First-principles data

With r2SCAN, we obtain for CuAgP₄ (copper silver phosphide) (P2₁) a net moment of 0.00 μB/atom.
With r2SCAN, we obtain for La10Se9S10 (P-4) a net moment of 0.00 μB/atom.
Calculations on Pt2IrSe4 (R-3m) with optB86b-vdW yield a net moment of 0.00 μB/atom.
Calculations on CsTaO₃ (cesium tantalum oxide) (R3̄) with HSE06 yield a net moment of 0.00 μB/atom.
With r2SCAN, we obtain for YGaAlSi (Cmcm) a net moment of 0.00 μB/atom.
Calculations on RaBaSrPbTe4 (Pmma) with r2SCAN+rVV10 yield a net moment of 0.00 μB/atom.
With r2SCAN+rVV10, we obtain for ordered Ta₀.₅Nb₀.₅As (Imm2) a net moment of 0.00 μB/atom.
With r2SCAN, we obtain for GaVO₄ (gallium vanadium oxide) (P2₁2₁2₁) a net moment of 0.00 μB/atom.
Calculations on GeO₂ (Pn3̄m) with B3LYP yield a net moment of 0.00 μB/atom.
Calculations on Al2BiP (I-42d) with r2SCAN+rVV10 yield a net moment of 0.00 μB/atom.
With r2SCAN, we obtain for BaLa₂O₂ (barium lanthanum oxide) (I4/mmm) a net moment of 0.00 μB/atom.
With r2SCAN, we obtain for AgCsSiTe₃ (P2₁3) a net moment of 0.00 μB/atom.
Calculations on Ba₂PdP₂O₈ (C2/m) with r2SCAN yield a net moment of 0.00 μB/atom.
Calculations on layered CoLiO₂ with r2SCAN+U yield a net moment of 0.00 μB/atom.
Calculations on SrRhAl₄Ge₂ (strontium rhodium aluminum germanide) (P4/mmm) with r2SCAN yield a net moment of 0.00 μB/atom.
With r2SCAN, we obtain for AuGe (Cmmm) a net moment of 0.00 μB/atom.
Calculations on Cr₂ZrVO₆ (chromium zirconium vanadium oxide) (P3̄1c) with r2SCAN yield a net moment of 0.00 μB/atom.
With HSE06+D3, we obtain for PTeI (R3m) a net moment of 0.00 μB/atom.
Calculations on intermetallic YOs₂ (Fd3̄m) with r2SCAN yield a net moment of 0.00 μB/atom.
Calculations on In2MoO6 (P321) with r2SCAN yield a net moment of 0.00 μB/atom.
Calculations on ordered Ga₀.₂Al₀.₈N (P3m1) with r2SCAN yield a net moment of 0.00 μB/atom.
With r2SCAN+rVV10, we obtain for intermetallic Au₂HgZn₂ (I4/mmm) a net moment of 0.00 μB/atom.
Calculations on SrV₂O₄ (strontium vanadium oxide) (P2₁/c) with r2SCAN+U yield a net moment of 0.00 μB/atom.
Calculations on intermetallic Zr₅Ga₃ (P6₃/mcm) with r2SCAN yield a net moment of 0.15 μB/atom.
With r2SCAN+rVV10, we obtain for CdRb₂GeTe₄ (Fddd) a net moment of 0.00 μB/atom.
Calculations on Y₄NbN₅ (yttrium niobium nitride) (C2/m) with r2SCAN yield a net moment of 0.00 μB/atom.
Calculations on BiCdSiS4 (P4/nnc) with r2SCAN yield a net moment of 0.00 μB/atom.
Calculations on Hg₂BeTe₃ (mercury beryllium telluride) (Imm2) with r2SCAN yield a net moment of 0.00 μB/atom.
With HSE06+D3, we obtain for Nb₂CuHSe₂S₂ (Pmma) a net moment of 0.00 μB/atom.
With r2SCAN+rVV10, we obtain for ordered Cd₀.₂₅Zn₀.₇₅Se (P6₃mc) a net moment of 0.00 μB/atom.
Calculations on intermetallic Sr₂PtAu (Fm3̄m) with r2SCAN+rVV10 yield a net moment of 0.00 μB/atom.
Calculations on LiB (lithium boride) (R3̄m) with r2SCAN+D4 yield a net moment of 0.00 μB/atom.